DFT results

Compound  Symmetry  Functional  Remark  Formation energy [eV per atom]
In5AlAs4P2  Pmm2  WC  doubtful: it includes the strain energy of another functional's geometry  -0.2